Computed values

Compound, Symmetry, Case, Functional, Remark, γ_surf [J/m^2], measured
B20 cobalt monosilicide(001) surface, P2_13, film thickness 4.4 Å, optB86b-vdW, doubtful: it includes the strain energy of another functional's geometry, 2.21, -
gallium phosphide(110) surface, -, film thickness 7.8 Å, PBE+D3, doubtful: it includes the strain energy of another functional's geometry, 0.97, "surface energy 1.9 J/m² (zinc-blende, (110) face)"
AgGaO2, P3m1, "(11-20) surface, 8.0 Å film", WC, "doubtful: the cells may differ in a second way, such as a distortion that only some of them made, so their differences needn't come from the stated change", 0.03, -
tetragonal STO(100) surface, -, film thickness 11.1 Å, CHGNet 0.3.0 (machine-learned potential), -, 0.78, -
BiPd, P63/mmc, "(11-20) surface, 8.6 Å film", PET-MAD-S 1.6 (machine-learned potential), -, 0.79, -
ordered CdSe0.5Te0.5(11-20) surface, P3m1, film thickness 4.5 Å, SevenNet-0 (machine-learned potential), -, 0.14, -
LaAu(010) surface, Cmcm, film thickness 17.0 Å, GGA-PBEsol, -, 0.82, -
ZrCu2Cd(110) surface, Fm-3m, film thickness 9.1 Å, GGA-PBE, -, 1.50, -
LaPtGe(110) surface, I4_1md, film thickness 6.1 Å, GGA-PBEsol, doubtful: it includes the strain energy of another functional's geometry, 1.14, -
Cd2HgS2Te, P3m1, "(11-20) surface, 8.6 Å film", SCAN, doubtful: it includes the strain energy of another functional's geometry, 0.23, -
CaF2-type nickel disilicide(110) surface, -, film thickness 9.5 Å, GGA-PBEsol, -, 1.38, -
Y2O2Te, I4/mmm, "(100) surface, 7.8 Å film", DFT-LDA, doubtful: it includes the strain energy of another functional's geometry, 1.27, -